DFT results

formula  system  functional  remark  result
otherwise chlorine-terminated Si(001) 2x1 surface  reaction SbCl3(g) → SbCl2* + Cl* (dissociative adsorption) at the two atoms of one dimer (bare Si and bare Si), 2.36 nm² surface cell  r2SCAN+rVV10  not checked against measurements  E_ads of the unreacted molecule (negative = bound) -0.45 eV; reaction energy with the separated reactants as the zero of energy, to the product -2.62 eV
α-cristobalite SiO2(101) surface with a single-silanol density of 4.9 nm⁻²  reaction O-Zr(C5H5)(NMe2)2* + NH3 → O-Zr(C5H5)(NH2)(NMe2)* + HNMe2 (co-reactant's ligand exchange; following O-H* + ZrCp(NMe2)3 → O-Zr(C5H5)(NMe2)2* + HNMe2; the grafted Zr is bonded to one O of the surface), 1.63 nm² surface cell  RPBE//r2SCAN+rVV10  not checked against measurements  E_ads of the unreacted molecule (negative = bound) -0.38 eV; overall reaction energy at the best site found, separated reactants to separated products -0.27 eV